First-principles data

surface-hydroxylated anatase TiO$_{2}$(001) (4.7 OH_t/nm²), surface Ti atom (bonded to 5 O, and to N of the adsorbate; 1.6 Å below the adsorbate-free surface's top heavy atom; one of 2 alike) beside intact adsorbed N2H4, coverage 0.78 × 10¹⁴ cm⁻² by r2SCAN on r2SCAN+rVV10 geometries (remark: the real surface's full reconstruction is left out) -> Bader atomic charge q(Ti) in the electronic ground state 2.30 e, q$_{Bader}$(Ti) with the core hole (hole charge included) 2.09 e
bare TiN(100), surface Ti atom (bonded to 5 N, and to C of the adsorbate; level with the adsorbate-free surface's top heavy atom) beside the adsorbed product of the step CoCp(CO)2 → Co(C5H5)(CO)* + CO*, coverage 0.86 per nm² by r2SCAN on r2SCAN+rVV10 geometries (remark: the product may have lower forms) -> Bader atomic charge q(Ti) in the electronic ground state 1.82 e, q$_{Bader}$(Ti) with the core hole (hole charge included) 1.45 e
one titanium atom on an unsupported 1H-phase MoTe$_{2}$ monolayer with one tellurium vacancy on the upper side, where the adatom comes to rest after approaching the upper face by r2SCAN+rVV10 -> Ti Bader charge 1.06 e, Ti magnetic moment (Hirshfeld) 0.00 μ_B, M$_{tot}$ 0.0 μ_B, d$_{min}$(Ti–Mo) 2.59 Å
amorphous HfO2 between TiN(001) electrodes, Ti atom (bonded to 1 O at 2.01 Å and 5 N at 2.05 to 2.14 Å; bonded to the added O; in the electrode's outer plane) at interstitial O (1.9 Å into the amorphous HfO2 from the electrode's outer plane) in a stack by r²SCAN (remark: one small model of the interface; the stack has a lower, rebuilt form; includes a wider rearrangement of the stack; atoms move off their sites) -> net atomic charge of Ti from Bader analysis of the ground state 1.89 e